Computed values

We ran SOGGA11 on C₄H₅N₃Se (space group P-1) (remark: doubtful: it includes the strain energy of another functional's geometry) and found that its formation energy is 0.1 eV per atom. When Ti2GeAs3 (space group P-4m2) is calculated with SG4, the formation energy is -0.7 eV per atom. We ran vdW-DF-cx on Ru₄IrRhSi₂ (space group P-4m2) (remark: doubtful: it includes the strain energy of another functional's geometry) and found that its formation energy is 0.0 eV per atom. We ran r²SCAN-L on Fe2Co3Pt2Ni (space group Pmm2) (remark: doubtful: it includes the strain energy of another functional's geometry) and found that its formation energy is -0.1 eV per atom. We ran DFT-r2SCAN on Pd₄AuCuSn₂ (space group Pmmm) and found that its formation energy is -0.3 eV per atom. We ran vdW-DF-cx on Ba₃GeAlSn₂ (space group Imm2) (remark: doubtful: it includes the strain energy of another functional's geometry) and found that its formation energy is -0.6 eV per atom. When ordered Y₂Hf₀.₅Zr₁.₅O₇ (space group R-3m) is calculated with LAK (remark: doubtful: it includes the strain energy of another functional's geometry), the formation energy is -3.9 eV per atom. When Mg₄In₃Sn (space group P4/mmm) is calculated with AM05, the formation energy is -0.1 eV per atom. We ran DFT-r2SCAN on Ti₄AlC₂Se (space group P-6m2) and found that its formation energy is -1.0 eV per atom. We ran r²SCAN-L on Cu₂CdSnS₃Se (space group Cc) (remark: doubtful: it includes the strain energy of another functional's geometry) and found that its formation energy is -0.4 eV per atom. We ran DFT-PBEsol on Pd2PtSn4 (space group C2/m) and found that its formation energy is -0.5 eV per atom. When Ca₃SnO₅ (space group I4/mcm) is calculated with DFT-PBEsol, the formation energy is -2.4 eV per atom.